DFT results

Compound; Case; Method; Remark; Result
a-InZnO (In:Zn = 5:1); Zn atom (bonded to 5 O at 2.03 to 2.20 Å), defect-free, melt-quenched sample 3; r2SCAN; "such values missed their lab check; a learned potential made the glass"; "C_Q (e²qQ/h) of ⁶⁷Zn 18.2 MHz; electric-field-gradient (EFG) asymmetry η 0.82"
InGaZnO4 in the amorphous state; "In atom (bonded to 5 O; 3.41 Å from the defect) at an O vacancy holding one H (charge -1; as H on metal; the missing O was bonded to 1 In, 2 Ga and 1 Zn; nearest metals Ga at 1.5 Å, Zn at 1.7 Å, In at 2.4 Å, Ga at 2.5 Å and Ga at 2.9 Å)"; r2SCAN; "such values missed their lab check, which had only other elements; a learned potential made the glass; it may ionize in a larger cell; metals trap two of the electrons, and in HSE06 such forms are almost never as stable as charge +1"; "indium-115 quadrupolar coupling C_Q 274 MHz; electric-field-gradient (EFG) asymmetry η 0.52"
amorphous mixed oxide of indium, gallium and zinc in the atomic proportions 3:1:1; "O atom (bonded to 3 In and 1 Ga; 2.73 Å from the defect) (the lower in shift of 2 such) at an O vacancy (charge +2; the missing O was bonded to 4 In; nearest metals In at 2.2 Å, In at 2.6 Å, In at 2.7 Å, In at 3.1 Å and In at 3.6 Å)"; r2SCAN; "not checked against measurements; a learned potential made the glass; without the cell's charged background, about 0.2 eV higher per unit of positive charge; with the core hole its sign may differ"; "initial-state contribution to the O 1s binding energy shift from the average over O atoms in the defect-free film 0.74 eV; initial-state O 1s core-level binding energy shift relative to the same atom in the defect-free structure 0.30 eV"
(0001)-oriented wurtzite-phase ZnO, surface-hydroxylated to 5.6 bridging OH groups/nm²; Si atom (bonded to 4 F, and to O of the surface) of intact adsorbed SiF4, surface concentration Γ = 0.92 nm⁻²; HSE06 ΔSCF on r2SCAN+rVV10 geometries; "not checked against measurements; the slab has an unscreened polarization field; a bond of the surface opens"; Si 2p3/2 core-level shift with respect to Si bound to 4 F atoms in gaseous SiF4 -4.65 eV